Calculated properties

- BePd<sub>3</sub> (No. 63), r²SCAN meta-GGA geometry, axes labelled b, c, a from longest to shortest: r2SCAN with spin–orbit coupling average Fermi velocity 6.85 ×10⁵ m/s
- gaseous SeOF2, name: difluorooxoselenium: ωB97M-V//ωB97X-D3(BJ) adiabatic electron affinity E<sub>ea</sub> 2.00 eV
- amorphous In-Ga oxide (In:Ga = 3:1), In atom (neighbours O at 2.10, 2.15, 2.16, 2.19, 2.36 and 2.36 Å; nearest metal In at 3.12 Å; 4.72 Å from the defect) at an O vacancy holding one H (charge 0; as H on metal; the missing O was bonded to 4 In; nearest metals In at 1.9 Å, In at 2.0 Å, In at 2.4 Å, In at 3.8 Å and In at 3.8 Å): HSE06 on r2SCAN geometries (remark: a learned potential made the glass; it may ionize in a larger cell; this form is never the stable one in HSE06) s contribution to the local spin moment in the PAW sphere 0.005 electrons, p-electron spin moment of the atom within its PAW sphere 0.002 electrons, d spin density integrated over the atom's PAW sphere 0.001 electrons
- C vacancy with N in place of Si beside it near the interface of SiO2 on the polar faces of 4H-SiC, 3.8 Å deep in 4H-SiC, interface 1, Si-face (0001) 4H-SiC/SiO<sub>2</sub>: HISS (remark: one site in one model; the defect moves or rebonds away from this site; includes a wider rearrangement of the stack; a broken-symmetry spin state; the same calculation in HSE06 missed its lab check) trap energy E<sub>T</sub> − E<sub>V</sub> for the 0/-1 transition, with E<sub>V</sub> of 4H-SiC 2.09 eV
- hydroxylated α-Al<sub>2</sub>O<sub>3</sub>(0001) with a bridging OH density of 15.3 nm⁻², band of the antisymmetric deformation of CH3 bonded to Si (6 modes per cell) at the reacting site after the step O-H* + SiMe3(NMe2) → O-SiMe3* + HNMe2, computational cell 1.4 nm² in area: DFT (PBEsol) (remark: not checked against measurements; the product may have lower forms; rough, from few k-points) infrared intensity per cell, sum of the two in-plane polarizations 1.7 km/mol
- Mn on free-standing graphene with a 21.8° tilt GB (5-7 defects): RPBE on r2SCAN+rVV10 geometries (remark: not checked against measurements; assumes that the spin changes freely) permeation barrier across the sheet, referenced to the landing site 4.39 eV
- fluorinated rutile SnO2(110), with 4.7 terminal F and 4.7 bridging F per nm², after replacing 1.6 O per nm² by 2 F each, reaction O(surface) + 2 HF(g) → 2 F(surface) + H2O(g), 1.29 nm² cell: r2SCAN+rVV10 (remark: not checked against measurements; a rebuilt layer, which a real surface needn't reach; sensitive to the slab's thickness) average ΔE of reaction over the coverage range from zero to the present coverage -0.10 eV, ΔE<sub>r</sub> averaged over the coverage interval starting at 0.8 nm⁻² and ending at this coverage -0.35 eV
- 4H-CSi (No. 186), N<sub>C</sub>–O<sub>C</sub> center, 4H polytype, charge 0, spin 1/2, on the hexagonal site of C and the quasi-cubic site of C, about Cs symmetry, nucleus: O with 2 Si at 1.66 Å, part of the defect, 2.4 Å from the atom with the most spin: HSE06 hybrid DFT (remark: this charge is never the stable one) ¹⁷O principal hyperfine coupling constant (smallest in magnitude) -47.4 MHz, ¹⁷O principal hyperfine coupling constant (middle by magnitude) -47.9 MHz, ¹⁷O HFC principal value A<sub>ii</sub> (greatest in magnitude) -83.5 MHz, core-polarization contribution to the ¹⁷O isotropic hyperfine coupling constant 8.66 MHz
- a-InGaZnO<sub>4</sub> (cooling rate 270 K/ps), Zn atom (bonded to 5 O; 2.50 Å from the defect) at interstitial H (charge -1; as H on metal; nearest metals In at 1.8 Å, Zn at 2.0 Å, Zn at 2.5 Å, Ga at 3.2 Å and Zn at 3.2 Å): HSE06 on r2SCAN geometries (remark: such values missed their lab check; a learned potential made the glass; usually not the lowest form at this charge; includes a lasting rearrangement of the glass) ⁶⁷Zn quadrupole coupling constant (C_Q) 23.2 MHz
- a-Ta<sub>2</sub>O<sub>5</sub> (4.7 OH/nm²), reaction O-H* + Hf(MeCp)2Me2 → O-Hf(MeCp)Me2* + MeCpH (Hf(MeCp)2Me2 = dimethylbis(methylcyclopentadienyl)hafnium), 1.27 nm² of surface per supercell: rev-vdW-DF2//r2SCAN+rVV10 (remark: not checked against measurements; one patch of a glass that a learned potential made; the slab has a lower form) ΔE<sub>r</sub> for forming the adsorbed products from the non-interacting reactants -1.27 eV, net reaction energy with reactants and products at infinite separation -0.70 eV, product desorption energy 0.57 eV
- bare Cu(111), reaction HfCp(NMe2)3 → C11H22HfN3* + H* (by C-H scission; HfCp(NMe2)3 = (cyclopentadienyl)tris(dimethylamido)hafnium) at a full inhibitor layer of acetic acid (bound by AcOH → C2H3O2* + ½ H2; 6.7 per nm²), 1.48 nm² cell, gas at 10 Pa: transition-state theory on optB88-vdW//r2SCAN+rVV10 (remark: not checked against measurements; the inhibitors move aside, over an unknown barrier; with estimated vibrations) activation energy of the reaction from the adsorbed state, from the local Arrhenius slope at 250 °C 2.22 eV, log k (base 10, k in s⁻¹) for the surface reaction from the adsorbed state at 250 °C -8.6, log10 of the reactive uptake coefficient at 250 °C -21.4
- sublimation Zn4(OtBu)4(Et)4(s) → Zn4(OtBu)4(Et)4(g), molecular crystal, P-1, Z = 2 (primitive cell), ordered model of the disordered structure: r2SCAN+rVV10//rev-vdW-DF2 (remark: the same calculation in rev-vdW-DF2 missed its lab check on differences between like compounds) static energy of sublimation ΔE<sub>sub</sub>, phonons and molecular vibrations excluded 146.4 kJ/mol, Δ<sub>sub</sub>H at 298 K (approximated by static Δ<sub>sub</sub>E − 2RT) 141.5 kJ/mol